crystal  space group  system  functional  surface energy σ [J m⁻²]
orthorhombic ordered PdGe0.5Si0.5(010)  Pmc2_1  12.3 Å film  PET-OMat-S (machine-learned potential)  1.29
Zr2CO  P4/mmm  (110) surface, 4.6 Å film  DFT (PBEsol)  1.57
rutile germanium oxide(101)  P4_2/mnm  7.3 Å film  DFT (r2SCAN)  1.77
monoclinic HgP4(010)  P2_1/c  13.0 Å film  DFT (r2SCAN)  0.73